Simulation summary

According to rev-vdW-DF2, the saddle point for N migration into the Si-terminated (021) surface of ZrSi2 (axes c < a < b, the most weakly bound atom of an adsorbed layer of 4.9 N atoms/nm² (3 per cell), with the others left on the surface, between its most stable site up to 2.58 Å deep and that 2.58 to 5.16 Å deep) has a signed vertical distance of N above the clean slab's top atoms of -4.17 Å, a nearest N–Si separation of 1.68 Å, a nearest N–Zr separation of 2.03 Å, a d(N–N) to the nearest other atom of the adlayer of 5.65 Å and a Bader charge of the nitrogen atom of -1.74 e.

According to rev-vdW-DF2, the transition state of nitrogen in-diffusion at the Si–Ti-terminated TiSi(210) surface (axes b < c < a, 1.0 N atoms/nm², between its most stable site on the surface and that up to 2.15 Å deep) has a signed vertical distance of N above the clean slab's top atoms of -1.47 Å, a nearest N–Ti separation of 1.92 Å, a nearest N–Si separation of 2.17 Å and a Bader charge of the nitrogen atom of -1.58 e.

At the rev-vdW-DF2 level, subsurface N_i at the Si/Ti-terminated C54-TiSi2(131) surface (a < b < c axes, 1.4 N atoms/nm² coverage, favoured site 2.15 to 4.3 Å below the surface) shows a signed vertical distance of N above the clean slab's top atoms of -3.22 Å, a nearest N–Si separation of 1.74 Å, a nearest N–Ti separation of 1.90 Å and a Bader charge of the nitrogen atom of -2.07 e.

According to rev-vdW-DF2, N* on Mo(100) (1.3 N atoms per nm², energetically preferred site) (remark: run without spin, though it may be magnetic) has a signed vertical distance of N above the clean slab's top atoms of 0.56 Å, a nearest N–Mo separation of 2.15 Å and a Bader charge of the nitrogen atom of -1.33 e.

At the rev-vdW-DF2 level, N* on Si-terminated NiSi2(111) (adsorbate density 5.9 N nm⁻² (3/cell), lowest-energy position of the weakest-bound atom, remaining adsorbates on the surface) (remark: the layer reconstructs the surface, and other reconstructions may be lower) shows a signed vertical distance of N above the clean slab's top atoms of 1.08 Å, a nearest N–Si separation of 1.71 Å, a nearest N–Ni separation of 2.09 Å, a d(N–N) to the nearest other atom of the adlayer of 2.94 Å and a Bader charge of the nitrogen atom of -1.88 e.